Computed values

Na2InH5 (P4/mmm, #123) was studied in SCAN, where its me* equals 0.38 m_e.
VNi2Te6 (C2/m, #12) (pressure: 6 GPa) was studied in vdW-DF2, where its density of states N(E) averaged over approximately EF ± 0.2 eV equals 0.659 states/eV per atom, its spin polarisation near the Fermi level equals 22.15 % and its highest spin magnetic moment among all atomic sites equals 1.813 Bohr magnetons.
H3CdSBr3 (P1, #1) was studied in B1WC, where its computed Eg equals 3.48 eV.
Within r2SCAN, Sr2LaInTe4 (P2/m) is found to have an a-axis lattice constant of 8.018 Å, a unit-cell edge length b of 4.725 Å, a c of 8.312 Å, a density ρ of 5.234 g/cc, a ⟨dNN⟩ of 3.289 Å and a lattice angle β of the conventional cell of 108.8 degrees.
Within PBEsol, InGaSTe (Ima2) (at 6 GPa) is found to have a V/N of 22.0 Å^3/atom.
Hf7Rh6 (R-3m, #166) was studied in PBEsol, where its computed Eg equals 0.00 eV.
Within SOGGA, PdSiTe (Pca2_1, #29) is found to have a lowest zone-center optical phonon frequency (negative if imaginary) of 85.26 cm-1.
Nb4Mn4Ni4Al3Ga (P-43m) was studied in TM (remark: doubtful: the cell isn't fully relaxed), where its V/N equals 13.1 Å^3/atom.
C4H4O2 (P2_1, #4) (+2% (001) biaxial strain) was studied in rVV10, where its E_strain equals 0.346 meV per atom and its mean in-plane stress (negative in compression) equals 0.268 GPa.
Within r2SCAN, TaRu7 (Fm-3m, #225) is found to have a formation energy of -0.03 eV/atom.
Within PBEsol, AgBC4PN3 (R3m, #160) (-2.4% axial strain in the [11-20] direction) (remark: doubtful) is found to have a me* of 3.51 m_e.
Within r2SCAN+rVV10, CrNiF6 (R-3, #148) is found to have a highest spin magnetic moment among all atomic sites of 1.826 Bohr magnetons.